formula & space group & system & theory & third-order force as a percentage of the second-order force for classical thermal displacements & four-phonon percentage of the total scattering rate of heat-carrying phonons & percent of lattice heat conduction due to interband phonon tunneling \\
\hline
InTeBr & P2$_{1}$/c & for T = 300 K & r2SCAN+rVV10 & 21 & 19 & 10 \\
In(TeO$_{3}$)Cl & P2$_{1}$/c & for T = 600 K & r2SCAN+rVV10 & 22 & 10 & 16 \\
Sr$_{3}$AgBiO$_{6}$ & R-3c & for T = 300 K & r2SCAN & 18 & 20 & 27 \\
Be2Ge2As3P & C2 & at 300 K & r2SCAN & 15 & 5 & 0.00 \\
TaOBr3 & C2/m & at 600 K & r2SCAN+rVV10 & 24 & 20 & 9 \\
Gd$_{3}$YO$_{6}$ & R-3 & for T = 300 K & r2SCAN & 14 & 3 & 4 \\
Ca(VO)2(PO4)2 & Fdd2 & at 600 K & r2SCAN+U & 19 & 25 & 40 \\
CdZnSe2 & P-4m2 & at 300 K & r2SCAN+rVV10 & 22 & 20 & 1 \\
Ba$_{3}$Al$_{2}$As$_{4}$ & Pnma & for T = 600 K & r2SCAN+rVV10 & 29 & 9 & 26 \\
LiGdCl4 & I41/a & at 300 K & r2SCAN & 20 & 9 & 16 \\
NaBaAlS$_{3}$ & Pnma & for T = 300 K & r2SCAN & 19 & 15 & 40 \\
AlGeO3 & P-31m & at 600 K & r2SCAN & 18 & 4 & 3 \\
Be4Te3Se & P-4m2 & at 300 K & r2SCAN & 16 & 6 & 0.00 \\
MgGaAlTeSe$_{3}$ & P1 & for T = 300 K & r2SCAN+rVV10 & 18 & 7 & 1 \\
NaFePO$_{4}$ & Pnma & for T = 300 K & r2SCAN+U & 14 & 11 & 15 \\
YbMoO$_{4}$Cl & P-1 & for T = 600 K & r2SCAN & 20 & 27 & 27 \\